First-principles data

tetragonal CeHfO₄ (P4/mmm, no. 123) was studied in DFT (PBE), where its density equals 8.686 g/cm^3, its mean nearest-neighbor separation equals 2.251 Å, its average distance from Ce to its 8 nearest neighbors equals 2.331 Å and its average distance from Hf to its 8 nearest neighbors equals 2.235 Å. Within r2SCAN meta-GGA, orthorhombic C₅Hf₂NbTaTi (Imm2, no. 44) is found to have a density of 10.69 g/cm^3, a mean nearest-neighbor separation of 2.228 Å, a lattice constant a of 3.187 Å, a b of 4.514 Å, a c-axis lattice parameter of 15.95 Å and an average distance from Ti to its 6 nearest neighbors of 2.225 Å. triclinic Cd₂MgS₃TeZn (P1, no. 1) was studied in DFT (PBEsol), where its density equals 4.502 g/cm^3, its mean nearest-neighbor separation equals 2.433 Å, its lattice constant a equals 5.846 Å, its b equals 5.857 Å, its c-axis lattice parameter equals 7.087 Å and its average distance from Te to its 4 nearest neighbors equals 2.714 Å. monoclinic AsGa₄NP₂ (Pm, no. 6) was studied in DFT (PBE), where its density equals 4.725 g/cm^3, its mean nearest-neighbor separation equals 2.201 Å, its lattice constant a equals 5.279 Å, its b equals 3.772 Å, its c-axis lattice parameter equals 7.585 Å and its β (conventional cell) equals 90.06 degrees.